Calculated properties

At the DFT-LDA level, cubic CdHe$_2$SnF$_6$ [Fm$\bar{3}$m, cubic] (remark: without LO-TO splitting) shows a top optical phonon of 650 cm⁻¹.
According to hybrid DFT (HSE06), CuAlSn [F-43m] (remark: without LO-TO splitting) has a top optical phonon of 200 cm⁻¹.